DFT results

Compound, Method, Remark, Ea relative to separately adsorbed reactants [eV]
the reaction RuO(OH)* + H* → RuO* + H2O* on Ru(10-11), r2SCAN+rVV10//rev-vdW-DF2, "the same calculation in rev-vdW-DF2 missed its lab check; the saddle is only one stage's, and another may be higher; DFT didn't follow the whole path", 1.36
reaction Mo(C6H6)2* + O* → Mo(cyclo[CCHCHCHCHCH])(C6H6)* + OH* on Mo(321), r2SCAN+rVV10//rev-vdW-DF2, the same calculation in rev-vdW-DF2 missed its lab check, 1.86
Langmuir–Hinshelwood step cyclo[CCH2CH2CHCHCHCH2CH](a) + O(a) → cyclo[CCCH2CH2CHCHCHCH2](a) + OH(a) over Rh(211), r2SCAN+rVV10//rev-vdW-DF2, the same calculation in rev-vdW-DF2 missed its lab check; the slab's lower magnetic state isn't used, 0.91